Computed values

1. vapor-phase conversion of Nb(CH3O)5 and CH3 into Nb(CH3O)4(HCHO) and CH4 by an abstraction mechanism: transition-state theory with Eckart tunneling on ωB97M-V//ωB97X-D3(BJ) (remark: not checked against measurements) log10 of the rate constant in cm³ molecule⁻¹ s⁻¹ (100 °C, high-pressure limit) -18.7, log10 of the rate constant in cm³ molecule⁻¹ s⁻¹ (200 °C, high-pressure limit) -17.8, log10 of the rate constant in cm³ molecule⁻¹ s⁻¹ (300 °C, high-pressure limit) -17.1, log10 of the rate constant in cm³ molecule⁻¹ s⁻¹ (400 °C, high-pressure limit) -16.5
2. zinc blende AlN co-doped with 12.5% Be and 12.5% Ge on the cation sites, σ = 0, single SQS configuration, Al36Be6Ge6N48: HSE06 on r2SCAN+rVV10 geometries (remark: this method missed its lab check) calculated band gap (counting any defect levels) 3.97 eV
3. amorphous oxide with a metal composition of In:Ga:Zn = 1:3:6, Zn atom (with a share of the trapped electrons; neighbours O at 1.99, 2.05 and 2.05 Å; nearest metal Zn at 2.51 Å; 4.37 Å from the defect) at interstitial H (charge -1; as a hydroxyl; nearest metals Zn at 2.5 Å, Ga at 2.5 Å, Zn at 2.5 Å, Ga at 2.7 Å and Zn at 3.0 Å): LAK on r2SCAN geometries (remark: such values missed their lab check; a learned potential made the glass; metals trap two of the electrons, and in HSE06 such forms are almost never as stable as charge +1; includes a lasting rearrangement of the glass) quadrupole coupling C_Q of ⁶⁷Zn 7.3 MHz, field-gradient asymmetry η 0.60
4. cubic Y2O3 in Ia-3, Ge on Y's site, on the Y site with 6 O neighbours at a mean 2.28 Å, net spin 0 μB at charge +1 and 1 μB at charge 0: HSE06 (remark: one charge is never the lowest (negative U); one vibration describes it poorly; such values missed their lab check) Huang Rhys factor (charge +1, from the geometry of charge 0) 38, effective phonon energy (charge +1, along the +1/0 configuration coordinate) 65 meV, effective phonon energy (charge 0, along the +1/0 configuration coordinate) 26 meV
5. B- and P-doped silica glass with B:P:Si = 3:2:14 (simulated as Si28B6P4O75), reaction B-O + HBr → B-Br + H-O of one molecule with one B-O bond, at one B–O–Si linkage of 134° chosen for a low-energy product, scissile bond 1.35 Å, 3 O around the attacked B, 1 B and 1 Si around the leaving O: transition-state theory on r2SCAN+rVV10 (remark: not checked against measurements; the glass is a bond-switching model; the attacked bond doesn't fully break; no tunnelling or back reaction) log10 of the prefactor in s⁻¹ (including the zero-point term, 900 °C) 12.5
6. AlH(CH3)2 on the Al-terminated CuAl2(001) slab (θ phase, initial I adatom density 6.8 per nm²), surface cell area 1.46 nm²: RPBE//rev-vdW-DF2 (remark: the same calculation in rev-vdW-DF2 missed its lab check on clean surfaces; the surface itself rearranges; an adsorbed state may be short-lived; it binds differently on the clean surface) change in adsorption energy from the clean surface (positive if weaker) 0.95 eV
7. Zn occupying a Ni site at the coincidence-site-lattice Σ9 (221)[1-10] symmetric tilt boundary in CsCl-type NiAl, Ni substitutional site, 2.7 Å off the boundary plane, 1 solute/0.74 nm²: r2SCAN (remark: not checked against measurements) segregation energy from a substitutional site in bulk NiAl (negative if bound) -0.38 eV
8. amorphous In-Ga-Zn oxide (In:Ga:Zn = 3:2:1), In atom (bonded to 6 O; 3.28 Å from the defect) at an O vacancy holding two H (charge +2; as one H on metal and a hydroxyl; the missing O was bonded to 2 In and 2 Ga; nearest metals Ga at 1.7 Å, In at 2.3 Å, In at 2.4 Å, Ga at 2.6 Å and In at 3.5 Å): r2SCAN (remark: not checked against measurements; a learned potential made the glass; without the cell's charged background, about 0.2 eV higher per unit of positive charge; with the core hole its sign may differ) initial-state In 1s binding-energy shift (relative to its element's mean in the defect-free film) -0.33 eV, initial-state In 1s binding-energy shift (relative to the same atom without the defect) 0.49 eV
9. β-Si3N4(0001) with 6.0 OH and 6.0 NH per nm², F atom (bonded to Mo; one of 5 alike) of intact adsorbed MoF6, coverage 0.67 per nm²: r2SCAN on r2SCAN+rVV10 geometries (remark: the surface is metastable, as it has a lower form; a bond of the surface opens) Bader charge of F (ground state) -0.57 e, range of the initial-state F 1s shifts over the like atoms (highest less lowest) 0.61 eV
10. Q³ α-cristobalite SiO2(101) surface (4.9 SiOH nm⁻²), band of the N-H stretch of NH bonded to N and Ru (one mode per cell) at the reacting site after the step O-Ru(EtCp)* + N2H4 → O-Ru(NHNH2)* + EtCpH (earlier: Ru(EtCp)(dmpd) binds at O-H and loses dmpd as Hdmpd; dmpd = 2,4-dimethylpentadienyl), cell area 1.6 nm²: r2SCAN+rVV10 (remark: the product may have lower forms) mean length of the stretching bonds 1.022 Å, Cartesian force constant between the bond's two atoms (along the bond) 38.5 eV/Å²
11. nitrogen diffusion in the Ir lattice: rev-vdW-DF2 (remark: the same calculation in r2SCAN missed its lab check) migration barrier of the interstitial N 2.06 eV
12. aqueous cleavage of the Si-Sb bond of SiH2(OH)-SbH2 (a cluster model of antimony-doped silicon) by water (helped by NH3), 3 additional explicit H₂O, etchant at 1 mol L⁻¹, associative reaction path: PBE0-D3(BJ)/SMD//B3LYP-D4 (remark: this method missed its lab check; the change with temperature is unreliable) log10 of the Eyring rate per bond in s⁻¹ (80 °C, 1 mol/L of etchant) 3.7